Calculations on a Sn atom (bonded to 4 N, and to O of the surface) of intact adsorbed Sn(NMe2)4 on hydroxylated monoclinic HfO2 (-111) facet with 2.3 terminal OH and 2.3 μ-OH groups per nm² (0.76 nm⁻² coverage) with r2SCAN ΔSCF on r2SCAN+rVV10 geometries (remark: its lab check passed, but had no case like this; its calibration, in a metal, may not carry over; at best metastable, as a reacted form is lower) yield a Sn 3d5/2 BE (vs. E_vac of the adsorbate-free surface, one-point calibration to experiment) of 491.24 eV.